formula  case  functional  dipole moment [D]
gaseous Mg(OH)(acac)  name: (acetylacetonato)(hydroxo)magnesium  ωB97M-V without VV10//ωB97X-D3(BJ)  4.16
gaseous Mo(SiF3)F4  -  ωB97X-D3(BJ)  0.63